Calculated properties

Calculations on an O atom (bonded to 2 In and 1 Zn at 1.93 to 2.08 Å) in a-InGaZnO4 (cooling rate 270 K/ps) (non-defective cell, melt-quench realization 6) with LAK on r²SCAN geometries (remark: such values missed their lab check; a learned potential made the glass) yield a quadrupole coupling C_Q of ¹⁷O of 4.54 MHz.
Calculations on a pair of neutral Y and Rh atoms in vacuum (head-on impact, CM-frame energies, lowest electronic state obtained) with scalar-relativistic LDA (remark: not checked against measurements) yield a distance of closest approach (at 1 eV) of 1.596 Å, a distance of closest approach (at 3 eV) of 1.560 Å, a distance of closest approach (at 10 eV) of 1.470 Å, a distance of closest approach (at 30 eV) of 1.325 Å, a distance of closest approach (at 100 eV) of 1.111 Å and a distance of closest approach (at 300 eV) of 0.902 Å.
With PBEsol, we obtain for GaN (wurtzite), Gd content 16.7% of cation sites (film orientation (0001), biaxial strain +2%, one Ga40Gd8N48 SQS, switching path: uniform, via layered hexagonal) (remark: not checked against measurements) a switching barrier of 350.7 meV per formula unit and an energy of the reversed state relative to the start, with the dopants left in place of 1.8 meV per formula unit.
Calculations on an isolated pair of neutral Sc and Pd atoms (lowest electronic state found, spin-unrestricted) with scalar-relativistic r²SCAN yield an expectation value of S² (2 Å apart) of 0.77.
With non-spin-polarized r²SCAN+rVV10//rev-vdW-DF2 in VASP, we obtain for CH3* → CH2* + H* on CoSi2(110) (remark: the same calculation in rev-vdW-DF2 missed its lab check; these minima needn't be the lowest) a forward barrier from the local minimum just before the transition state of 0.608 eV and a reverse barrier from the local minimum just after the transition state of 0.329 eV.
Calculations on the gas-phase reaction Ta(SiCl3)Cl4 → TaCl4 + SiCl3 with CCSD(T)//PBE0-D3(BJ) (remark: not checked against measurements) yield a bond dissociation enthalpy at 298 K of 192.3 kJ/mol.
Calculations on polar o-Hf0.5Zr0.5O2 with 12.5% of the cations replaced by Ce (Hf14Zr14Ce4O64 SQS (one configuration), (001) film, in-plane strain +2% biaxial, single domain, long axis labelled 1, polarization axis labelled 3 with its sense taken from the fluorite parent) with PBEsol (remark: not checked against measurements) yield a piezoelectric constant e33 of -2.22 C/m², a piezoelectric constant e31 of -2.77 C/m², a piezoelectric constant e32 of -1.85 C/m², a piezoelectric constant e15 of -0.48 C/m² and a piezoelectric constant e24 of 0.52 C/m².
With HSE06 ΔSCF, we obtain for an O atom (bonded to 1 H at 0.97 Å and 2 Al at 1.83 to 1.91 Å; bonded to the added H; 2.6 Å into the amorphous Al2O3 from the interface) at an O vacancy with added 2 H (charge +2; 1.2 Å into the amorphous Al2O3 from the interface) in a stack of a-Al2O3 on a-InGaZn4O7 (remark: atoms' shifts narrowly missed their lab check; one small model of the interface; includes a wider rearrangement of the stack; includes this model's interface dipole) a core-level O 1s binding-energy shift (relative to the mean line inside the amorphous InGaZn4O7 without the defect) of 2.50 eV.
Calculations on H2 adsorbed on a full inhibitor layer of hexafluoroacetylacetone (enol) (bound by Hhfac → C5HO2F6* + ½ H2; 2.0 per nm²) on clean W(110) surface (1.48 nm² surface unit cell) with RPBE//r²SCAN+rVV10 (remark: r2SCAN+rVV10 missed its lab check on layers' densities and losses; the adsorbed molecule has a nearly broken bond) yield a molecular adsorption energy (negative if bound) of -0.22 eV.
With LAK on r²SCAN geometries, we obtain for an O atom (bonded to 1 In and 2 Ga; 2.64 Å from the defect) at an O vacancy holding one H (charge -1; as H on metal; the missing O was bonded to 3 In and 1 Ga; nearest metals In at 2.0 Å, Ga at 2.1 Å, In at 2.2 Å, In at 2.4 Å and Ga at 3.2 Å) in a-In-Ga-O (cation ratio In:Ga = 1:1) (remark: such values missed their lab check; a learned potential made the glass; it may ionize in a larger cell; metals trap two of the electrons, and in HSE06 such forms are almost never as stable as charge +1) a quadrupole coupling C_Q of ¹⁷O of 5.06 MHz.
Calculations on tetragonal TaNi3 with RPBE + Boltzmann transport (remark: the same calculation in r2SCAN missed its lab check) yield a phonon-limited resistivity at 373 K (along a) of 12.2 μΩ cm, a phonon-limited resistivity at 373 K (along c) of 17.3 μΩ cm and a phonon-limited resistivity at 373 K (averaged over directions) of 13.5 μΩ cm.
Calculations on a C atom (in CH3In; bonded to 3 H and In) of reacted InMe3 (split into CH3In (on Al and Ru) and 2 × CH3 (on Al and Ru)) on clean RuAl(110) surface (adsorbed at a surface density of 1.00 × 10¹⁴ per cm²) with r²SCAN+rVV10 (remark: other products may be lower) yield a bond length C-H of 1.09 Å, a bond length C-In of 2.15 Å and a height above the adsorbate-free surface's top heavy atom of 4.3 Å.
Calculations on F at a vacancy trap on the Ni sublattice of Ni3Al (trinickel aluminide) (space group Pm-3m) with r²SCAN+rVV10 on rescaled r²SCAN geometries (remark: not checked against measurements; run without spin, though r2SCAN would give the crystal moments) yield a log10 of the vacancies per host atom needed to trap half of the F (100 °C) of -35.4, a log10 of the vacancies per host atom needed to trap half of the F (400 °C) of -20.3 and a log10 of the vacancies per host atom needed to trap half of the F (800 °C) of -13.3.
With LDA, we obtain for monoclinic P21/c HfO2 doped with 37.5% Ti on the cation sites (zero stress, one Hf20Ti12O64 special quasirandom structure (SQS)) a mean static permittivity (at fixed strain) of 22.9, a lowest principal static permittivity (at fixed strain) of 17.2, a middle principal static permittivity (at fixed strain) of 23.8 and a highest principal static permittivity (at fixed strain) of 27.7.
Calculations on an In atom (neighbours O at 2.07, 2.08, 2.19, 2.29, 2.31 and 2.34 Å; nearest metal Ga at 3.20 Å) in a-InGaZnO (In:Ga:Zn = 2:2:1) (non-defective cell, melt-quench realization 1) with HSE06 ΔSCF on r²SCAN geometries (remark: not checked against measurements; a learned potential made the glass) yield a core-level In 3d binding-energy shift (relative to its element's mean in the defect-free film) of 0.15 eV.
With transition-state theory on r²SCAN+rVV10, we obtain for bis(ethylcyclopentadienyl)ruthenium adsorbed on a full inhibitor layer of HCOOH (bound by HCOOH + NH2* → CHO2* + NH3; 4.3 per nm²), less one molecule per cell, on a-Si3N4 surface bearing 4.3 NH2 groups and 4.3 NH groups per nm² (1.16 nm² surface unit cell) (remark: not checked against measurements; crowded by its periodic images; one patch of a glass that a learned potential made; the slab has a lower form; with estimated vibrations) a Arrhenius activation energy of molecular desorption (250 °C) of 0.93 eV, a log10 of the prefactor of molecular desorption in s⁻¹ (250 °C) of 18.2, a log10 of the rate constant of molecular desorption in s⁻¹ (150 °C) of 7.1, a log10 of the rate constant of molecular desorption in s⁻¹ (250 °C) of 9.3 and a log10 of the rate constant of molecular desorption in s⁻¹ (350 °C) of 10.7.
With ωB97M-V//ωB97X-D3(BJ), we obtain for the gas-phase ion-pair formation e⁻ + ZnCl(hmds) → Zn(hmds)⁺ + Cl⁻ + e⁻ (hmds: bis(trimethylsilyl)amido) (remark: not checked against measurements) a thermochemical threshold energy at 0 K of 8.36 eV.
Calculations on interstitial hydrogen near the interface between amorphous HfO2 and the underlying amorphous InGa3Zn2O8 (site in a-InGa3Zn2O8 at 0.6 Å from interface no. 2, bound to 1 O in the +1 state and to 1 Ga plus 1 Hf in the -1 state, Fermi energy at the a-InGa3Zn2O8 valence band edge, vs. H2 molecules) with r2SCAN (remark: one site in one model; not checked against measurements) yield a formation energy (charge +1) of -2.07 eV, a formation energy (charge 0) of 2.23 eV and a formation energy (charge -1) of 2.60 eV.
Calculations on polar orthorhombic (Pca21) HfO2 with Nd on 12.5% of the cation sites and compensating vacancies on 3.12% of the O sites (zero pressure, single Hf28Nd4O62 SQS realization, lowest switching path found with all atoms free to move independently, 32 f.u.) with r²SCAN+rVV10 (remark: the polar phase is strongly distorted; 4f levels left out) yield a volume per cation site (at the transition state) of 34.31 Å³ and a theoretical band gap (at the transition state) of 4.20 eV.
With PBE0-D3(BJ)//ωB97X-D3(BJ), we obtain for the gas-phase dissociative electron attachment e⁻ + V(OMe) → V⁻ + OCH3 (remark: not checked against measurements) a thermochemical threshold energy at 0 K of 3.33 eV.
Calculations on the sublimation 1/2 Zn2(C9H18NS2)4(s) → ZnC18H36N2S4(g) (C9H18NS2 has SMILES CCCCN(CCCC)C(=S)[S-]) (molecular crystal, P21/c, Z = 4 (primitive cell), ordered model of the disordered structure) with r²SCAN+rVV10//rev-vdW-DF2 (remark: the same calculation in rev-vdW-DF2 missed its lab check on differences between like compounds) yield a static sublimation energy (no vibrations) of 192.3 kJ/mol and a sublimation enthalpy at 298 K (estimated as the static energy minus 2RT) of 187.3 kJ/mol.
Calculations on C on O's site next to C on O's site in beta-Ga2O3 (space group C2/m) (charge -2, on the O site with 3 Ga at 1.84 to 1.94 Å, atom: O with 4 Ga at 1.89 to 2.28 Å, 2.8 Å from the defect) with r2SCAN yield a Bader charge of O (ground state) of -1.32 e and a change in the Bader charge of O (from the perfect crystal) of -0.01 e.
With LAK on r²SCAN geometries, we obtain for an O atom (bonded to 1 In and 3 Zn; 3.55 Å from the defect) at an O vacancy (charge 0; the missing O was bonded to 3 In and 2 Zn; nearest metals In at 1.5 Å, Zn at 2.2 Å, Zn at 2.3 Å, In at 2.6 Å and In at 2.6 Å) in a-In-Zn-O (cation ratio In:Zn = 1:5) (remark: such values missed their lab check; a learned potential made the glass) a quadrupole coupling C_Q of ¹⁷O of 1.74 MHz.
With CCSD(T)//ωB97X-D3(BJ), we obtain for the gas-phase dissociative ionization e⁻ + SeO2(OH)2 → SeO(OH)2 + O⁺ + 2 e⁻ (remark: not checked against measurements) a thermochemical threshold energy at 0 K of 16.08 eV.
Calculations on the formation of Al(N(CH3)2)F* and N(CH3)2* from Al(N(CH3)2)2F* on the Al3Ti(110) slab terminated by Al atoms with harmonic transition-state theory on optB88-vdW//rev-vdW-DF2 (remark: the same calculation in rev-vdW-DF2 missed its lab check on barriers) yield a log10 of the forward rate constant in s⁻¹ (200 °C) of 3.9, a log10 of the forward rate constant in s⁻¹ (300 °C) of 5.6, a log10 of the forward rate constant in s⁻¹ (400 °C) of 6.7, a log10 of the backward rate constant in s⁻¹ (300 °C, per site at unit coverages) of 6.1 and a log10 of the reaction probability per collision from the gas (300 °C) of 0.0.
With DD-PBE0 on HSE06 geometries, we obtain for interstitial carbon (C(i)) in Si (silicon) (charge -1, spin 1/2, about Cs symmetry, nucleus: C with 3 Si at 1.76 to 1.81 Å, part of the defect, 1.76 Å from the atom with the most spin) a net spin on the atom (in its Voronoi cell) of 0.012 electrons.
With LDA on PBEsol geometries, we obtain for H atoms dispersed at random in the lattice interstices of NiSi (nickel monosilicide) (space group Pnma) (c = 12.0/100 per lattice site) a density of states at the Fermi level of 0.31 states/(eV atom).
Calculations on Al2Ti (space group Cmmm) ((011) top surface, current in that plane and perpendicular to [100], single crystal with fully diffuse surfaces, with the a axis shorter than b) with r²SCAN + a Boltzmann size-effect model (remark: not checked against measurements; its bulk resistivity comes from a calculation that missed its lab check) yield a thin-film resistivity at 295 K (5 nm thick) of 32.8 μΩ cm, a thin-film resistivity at 295 K (10 nm thick) of 25.3 μΩ cm and a thin-film resistivity at 295 K (20 nm thick) of 21.2 μΩ cm.
With transition-state theory on ωB97M-V//r²SCAN+rVV10, we obtain for the reaction O-H* + Hf(NMe2)4 → O-Hf(NMe2)3* + HNMe2 (Hf(NMe2)4 = tetrakis(dimethylamido)hafnium) at a full inhibitor layer of (dimethylamino)trimethylsilane (bound by SiMe3(NMe2) + H* → SiC3H9* + C2H7N; 0.7 per nm²) on methylated amorphous SiO2 (a model of SiOCH), with 2.8 Si-CH3 and 1.4 OH per nm² (1.45 nm² cell, gas at 10 Pa) (remark: not checked against measurements; from a constrained structure, not a true saddle; one patch of a glass that a learned potential made; the slab may have a lower form; the top may be a constrained point on the way into the layer; with estimated vibrations) a log10 of the net rate per site in s⁻¹, ignoring competing reactions (150 °C) of -2.2, a log10 of the net rate per site in s⁻¹, ignoring competing reactions (250 °C) of -2.8 and a log10 of the net rate per site in s⁻¹, ignoring competing reactions (350 °C) of -3.2.
With HISS, we obtain for oxygen interstitial defect in amorphous In-Ga-Zn oxide of metal composition In:Ga:Zn = 3:2:1 (incorporated as peroxide when the defect charge is 0, one O forming bonds of 2.10 and 2.12 Å to In, the other of 2.18 Å to Zn and 2.21 Å to In) (remark: a learned potential made the glass; not checked against measurements, and a related check on crystals missed; one site in one model) a transition level below conduction band (0/-2) of 1.13 eV and a transition level above valence band (0/-2) of 1.93 eV.
Calculations on YF(H2O)7²⁺ (aq) (singlet complex with a dodecahedral structure) with B3LYP-D4/C-PCM with no outer waters yield a O-H bond length of the most positive H of 0.970 Å, a zero-point energy of 443.3 kJ/mol and a coordination number of Y of 8.
Calculations on the gas-phase ion-pair formation e⁻ + NsBu2 → CH3CH2CH(CH3)NC(CH3)CH2CH3⁺ + H⁻ + e⁻ (parent molecule: di-sec-butylaminyl radical) with ωB97M-V//ωB97X-D3(BJ) (remark: not checked against measurements) yield a thermochemical threshold energy at 0 K of 8.43 eV.